DFT results

| Crystal | Space group | System | lab value | Theory | Result |
|---|---|---|---|---|---|
| θ-TaN | P-6m2 | (11-20) surface, 5.9 Å film | - | PET-OMat-S (machine-learned potential) | E_surf 2.56 J/m² |
| C2 Ge1 Si3 | Cc, no. 9 | - | - | PET-OMat-S (machine-learned potential) | arithmetic mean of the Voigt and Reuss shear moduli 113.0 GPa; Hill-averaged Young's modulus 269.4 GPa; Hill-averaged Poisson ratio 0.192; empirically predicted hardness HV 17.06 GPa; longitudinal sound speed in the polycrystalline material 8.918 km/s; polycrystalline transverse sound velocity 5.506 km/s |
| beta-silicon nitride | - | (0001) face, thickness t = 7.3 Å | Si3N4 (amorphous): electron affinity 2 eV | PBE+D3(BJ) | electron affinity χ 3.88 eV |
| Cu3 Mg2 Si1 | P6₃/mmc, no. 194 | (101̄0) face, thickness t = 8.6 Å | - | r²SCAN | WF 3.98 eV |